## AlGa3In2N6(10-10) slab [P31m, #157], 4.9 Å film
r2SCAN results
remark: doubtful: it includes the strain energy of another functional's geometry
surface energy γ: 1.8 J m-2